According to r2SCAN, CuZnSe2 (Cm) has a NN Cu–Se separation of 2.36 angstrom and a NN Zn–Se separation of 2.43 angstrom.

At the r2SCAN level, trigonal Pu$_{2}$O$_{2}$Cl (P$\bar{3}$m1, trigonal) shows a NN Pu–O separation of 2.32 angstrom and a NN Pu–Cl separation of 3.14 angstrom.

According to r2SCAN+rVV10, Tl2Nb3Br9 (C2/m) has a NN Nb–Br separation of 2.60 angstrom and a NN Tl–Br separation of 3.18 angstrom.

At the r2SCAN level, tetragonal Co$_{2}$RuGaC (P4/mmm, tetragonal) shows a NN Co–C separation of 1.87 angstrom, a NN Ru–C separation of 1.99 angstrom and a NN Ru–Ga separation of 2.65 angstrom.

At the r2SCAN level, orthorhombic TaCoGe (Pnma, orthorhombic) shows a NN Co–Ge separation of 2.33 angstrom and a NN Ta–Ge separation of 2.64 angstrom.

At the r2SCAN level, trigonal Eu$_{3}$P$_{6}$O$_{6}$N$_{8}$ (P$\bar{3}$, trigonal) shows a NN P–O separation of 1.53 angstrom, a NN P–N separation of 1.60 angstrom and a NN Eu–O separation of 2.62 angstrom.

At the r2SCAN+rVV10 level, trigonal Rb$_{3}$Mg$_{2}$HgCl$_{9}$ (P$\bar{3}$m1, trigonal) shows a NN Mg–Cl separation of 2.48 angstrom, a NN Hg–Cl separation of 2.63 angstrom and a NN Rb–Cl separation of 3.56 angstrom.

At the r2SCAN level, Pa3Ru2RhGa3 (P-62m) shows a NN Rh–Ga separation of 2.59 angstrom, a NN Ru–Ga separation of 2.73 angstrom and a NN Pa–Ru separation of 2.88 angstrom.